| Compound | Case | Functional | Remark | Average effective coordination number of Y | Average Y bond length [Å] | Average Bader charge on the yttrium atoms [e] | Y–Y NN distance [Å] | Distance from the O vacancy to the nearest Y atom [Å] | Mean change in the vectors of bonds distant from the dopant sites [Å] |
|---|---|---|---|---|---|---|---|---|---|
| a free-standing (-111) film of 6 cation layers cut from monoclinic (P21/c) ZrO2 | 2×1 cell, bare, doped with 2 Y for Zr and 1 O vacancy per 89 Å² cell, dopants in the second cation layer | r²SCAN+rVV10 | not checked against measurements; includes a move of the O vacancy to the surface | 6.75 | 2.274 | 2.24 | 3.87 | 4.83 | 0.04 |